First-principles data

r²SCAN predicts that Be₃GePN₅ (space group Pna2₁) has a net spin moment of 0.00 μB/atom.
r2SCAN+U gives Mn₃Si₂O(PO₄)₆ (space group R3̄) a net spin moment of 0.00 μB/atom.
r2SCAN+rVV10 predicts that Li₃NbSe₄ (space group Pmn2₁) has a net spin moment of 0.00 μB/atom.
r²SCAN predicts that Ca₂SiSe₄ (space group Fd3̄m) has a net spin moment of 0.00 μB/atom.
HSE predicts that Bi₁₆GeSi₁₁O₄₇(O₂) (space group P1) has a net spin moment of 0.00 μB/atom.
r²SCAN gives AcCoSi3 (space group I4mm) a net spin moment of 0.00 μB/atom.
r²SCAN predicts that Th₄Co₂Si₅ (space group Cmmm) has a net spin moment of 0.00 μB/atom.
HSE predicts that Na₂Ca₃(O₂)₄ (space group C2/c) has a net spin moment of 0.00 μB/atom.
r2SCAN+rVV10 predicts that SnONH (space group R3m) has a net spin moment of 0.00 μB/atom.
r²SCAN gives ordered Mn₃Ge₀.₅Si₀.₅ (space group P4/mmm) a net spin moment of 0.28 μB/atom.
r²SCAN predicts that Ir₃Cu₃Ga₈ (space group Pm3̄m) has a net spin moment of 0.00 μB/atom.
OFR2 gives Zr₆RhGa (space group F4₁32) a net spin moment of 0.00 μB/atom.
r2SCAN+rVV10 predicts that Tl₃SbTe₃ (space group P2₁3) has a net spin moment of 0.00 μB/atom.
r²SCAN predicts that Y₂ThNi₉ (space group R3̄m) (remark: the magnetic order is undecided) has a net spin moment of 0.08 μB/atom.
r2SCAN+rVV10 gives Sc₂HfTe₂ (space group I4/mmm) a net spin moment of 0.00 μB/atom.
r²SCAN predicts that SrHg₃Ru₄O₁₂ (space group C2/m) has a net spin moment of 0.00 μB/atom.